Calculated properties

According to DFT-PBEsol, indium as a solute on the (111) face of cubic rhodium (Fm-3m) (unreconstructed, with the B step (close-packed, with a triangular microfacet), on the vicinal (332) surface with terraces 12.3 Å wide, one In per 8.0 Å of step, with In attached to the step as an adatom) (remark: converged only to about 0.04 eV) has a WF shift vs. the pristine surface of -0.07 eV.